According to DFT (r2SCAN), Gd3AlO6 [Cmc21] has a theoretical max. energy gap near EF of 4.297 eV and a theoretical energy gap between occupied and unoccupied states of 4.297 eV.
At the hybrid DFT (HSE06) level, cubic ZnS shows a theoretical max. energy gap near EF of 3.385 eV and a theoretical energy gap between occupied and unoccupied states of 3.385 eV. Experimentally, it has a band gap of 3.8 eV (sphalerite, p-type).
At the vdW-DF2 level, CsPH [P1, no. 1] shows a theoretical max. energy gap near EF of 1.564 eV and a theoretical energy gap between occupied and unoccupied states of 1.564 eV.
At the r2SCANh level, a substitutional S impurity at the Br site (S_Br) (site 1 of 2) in SbBrCl3 [P1, no. 1] (1 in 6) shows a theoretical max. energy gap near EF of 1.955 eV, a theoretical energy gap between occupied and unoccupied states of 1.927 eV, a M_tot per cell of 1 Bohr magnetons and a maximum atom-resolved spin moment of 0.548 Bohr magnetons.
According to BEEF-vdW, a substitutional Sn impurity at the Al site (Sn_Al) in SrAl2Te4 [Cccm, no. 66] (1 in 8) has a theoretical max. energy gap near EF of 0.595 eV and a theoretical energy gap between occupied and unoccupied states of 0.000 eV.
At the hybrid DFT (HSE06) level, neutral interstitial Mg (Mg_i) in MgCd4SeTe4 [Cm, no. 8] (30-atom cell) shows a theoretical max. energy gap near EF of 0.886 eV and a theoretical energy gap between occupied and unoccupied states of 0.867 eV.
According to DFT (r2SCAN), neutral Ga on the Al site (Ga_Al) (site 2 of 5) in GaAl5As3Sb3 [Cm, no. 8] (24-atom cell) has a theoretical max. energy gap near EF of 0.980 eV and a theoretical energy gap between occupied and unoccupied states of 0.980 eV.
At the PBEsol0 level, the neutral Ti vacancy (V_Ti) in TiMnIrGe [F-43m, no. 216] (32-atom cell) shows a theoretical max. energy gap near EF of 1.240 eV and a theoretical energy gap between occupied and unoccupied states of 1.240 eV.
At the GAM level, In substituting for Sn in SnWO5 [C2] (1 in 4) shows a theoretical max. energy gap near EF of 2.063 eV and a theoretical energy gap between occupied and unoccupied states of 0.177 eV.
According to hybrid DFT (HSE06), K3Ta2NbO9 [Cmmm, no. 65] has a theoretical max. energy gap near EF of 3.288 eV and a theoretical energy gap between occupied and unoccupied states of 3.288 eV.
At the hybrid DFT (HSE06) level, Pb7S2Se3Te2 [P-1] shows a theoretical max. energy gap near EF of 0.912 eV and a theoretical energy gap between occupied and unoccupied states of 0.912 eV.
At the hybrid DFT (HSE06) level, neutral Ga on the Y site (Ga_Y) in Y2ScGaN4 [C2/m, no. 12] (32-atom cell) shows a theoretical max. energy gap near EF of 2.049 eV and a theoretical energy gap between occupied and unoccupied states of 2.049 eV.
At the DFT (LDA) level, K3GeSe3 [C2/m, no. 12] shows a theoretical max. energy gap near EF of 1.810 eV and a theoretical energy gap between occupied and unoccupied states of 1.810 eV.
According to HSE06+D3(BJ), a substitutional Sb impurity at the Te site (Sb_Te) in Mg2TeCl2 [R-3m, no. 166] (14.3% Sb) has a theoretical max. energy gap near EF of 1.348 eV and a theoretical energy gap between occupied and unoccupied states of 0.000 eV.
According to hybrid DFT (HSE06), a substitutional Mn impurity at the Li site (Mn_Li) in KLi2As [Pmmn, no. 59] (1 in 32) has a theoretical max. energy gap near EF of 0.929 eV, a M_tot per cell of 4 Bohr magnetons and a maximum atom-resolved spin moment of 4.321 Bohr magnetons.
According to SCAN+rVV10, a substitutional S impurity at the N site (S_N) (site 1 of 3) in YScN2 [C2, no. 5] (1 in 24) has a theoretical max. energy gap near EF of 0.538 eV and a theoretical energy gap between occupied and unoccupied states of 0.000 eV.